Simulation summary

Experimentally, TiO2 (phase not stated) has a formation enthalpy of -939.7 kJ/mol, or -3.246 eV/atom (298.15 K). At the LDA level, cubic titanium dioxide [Fm-3m] (remark: doubtful: it includes the strain energy of another functional's geometry) shows a heat of formation of -3.18 eV atom⁻¹.

At the r2SCAN level, Mo2AsB [P-6m2] shows a heat of formation of -0.17 eV atom⁻¹.

At the LDA level, TaIr2Al [P4/mmm] shows a heat of formation of -0.88 eV atom⁻¹.

According to PBEsol, CdSi2 [P-3m1] has a heat of formation of 0.24 eV atom⁻¹.

At the WC level, Nb3ZrC4 [Pmmm] (remark: doubtful: it includes the strain energy of another functional's geometry) shows a heat of formation of -0.73 eV atom⁻¹.

According to r2SCAN, Mg2CaSb2 [P-3m1] (remark: doubtful: it includes the strain energy of another functional's geometry) has a heat of formation of -0.88 eV atom⁻¹.

At the PET-OMat-S (machine-learned potential) level, Sn2AgPd [P-3m1] shows a heat of formation of -0.24 eV atom⁻¹.

As measured, CaCrO4 (I41/amd) has a formation enthalpy of -1379 kJ/mol (298.15 K). At the PBEsol level, zircon-type calcium chromate shows a heat of formation of -2.45 eV atom⁻¹.

According to r2SCAN, InCuPt2 [P4/mmm] has a heat of formation of -0.43 eV atom⁻¹.

At the r2SCAN level, Co2RuNb [P4/mmm] shows a heat of formation of -0.04 eV atom⁻¹.

According to r2SCAN, IrCu [P4/mmm] (remark: doubtful: it includes the strain energy of another functional's geometry) has a heat of formation of 0.27 eV atom⁻¹.

At the PET-OMAD-S (machine-learned potential) level, Ta3HfB8 [P6/mmm] shows a heat of formation of -0.81 eV atom⁻¹.